Calculated properties

compound; symmetry; case; theory; density of states within about 0.4 eV of the Fermi level [states/eV per atom]
C2Mo2P3W3; P3m1; -; rev-vdW-DF2; 0.379
GeNV3; Cmcm; O_N, 1 out of 6; LDA; 0.800